DFT results

PET-OMat-S (machine-learned potential) run on trigonal CaLaPd₂As₂ (P-3m1) finished: B0 = 75 GPa
PBEsol run on Hf2N2Se (Immm) finished: ΔEf = -1.7 eV atom⁻¹
r2SCAN run on rhombohedral Na₂InSbI₆ (R3) finished: lowest zone-center optical phonon frequency (negative if imaginary) = 30.49 1/cm
PET-OMat-S (machine-learned potential) run on Sc2NbZn (P4/mmm), -3.6% biaxial strain in the (100) plane finished: V/N = 19 Å3/atom
HSE06 run on cubic ZrNbAl₄ (F-43m), -0.5% (001) biaxial strain finished: N(E) within ~0.2 eV of EF = 0.346 states/eV per atom, strain-induced change in total energy = 0.802 meV atom⁻¹, average in-plane normal stress (+ tensile, − compressive) = -1.581 GPa
r2SCAN run on tetragonal Ti₂Si (P4/nmm) finished: V/N = 16 Å3/atom
r2SCAN run on trigonal GeSn₆C (P3m1) finished: N(E) within ~0.2 eV of EF = 0.303 states/eV per atom
r2SCAN run on triclinic GaAsS₃Se (P1) finished: unit-cell parameter a = 5.684 Å, unit-cell parameter b = 5.796 Å, c lattice constant = 6.079 Å, crystal density = 3.507 g/cc, average nearest-neighbor distance = 2.228 Å, mean separation ⟨d⟩ between arsenic and its 4 closest neighbors = 2.223 Å